Computed values

According to revTPSS, PtNiGeSi in Pmn21 (remark: doubtful: it includes the strain energy of another functional's geometry) has an enthalpy of formation of -0.52 eV/atom.
At the PBEsol level, the Ni-Ag compound NiAg in R-3m shows an enthalpy of formation of 0.28 eV/atom.
According to MACE-MPA-0 (machine-learned potential), the Pd-Hg-Zn compound PdHg2Zn in Pmm2 has an enthalpy of formation of -0.05 eV/atom.
According to PBEsol, bismuth lead tin oxide (Bi2PbSnO6) in R-3 has an enthalpy of formation of -1.34 eV/atom.
According to LDA, Cr2Mn2C in P4/mmm (remark: doubtful: it includes the strain energy of another functional's geometry) has an enthalpy of formation of 0.10 eV/atom.
At the PBE level, the Pd-Ag-Sn compound PdAgSn8 in C222 shows an enthalpy of formation of -0.10 eV/atom.
At the LDA level, mercury beryllium telluride (Hg4BeTe5) in Imm2 shows an enthalpy of formation of -0.16 eV/atom.
According to SevenNet-0 (machine-learned potential), scandium indium gallium oxide (Sc2InGaO6) in P1 (P1-type order, 57% pairs of dissimilar atoms) has an enthalpy of formation of -2.58 eV/atom.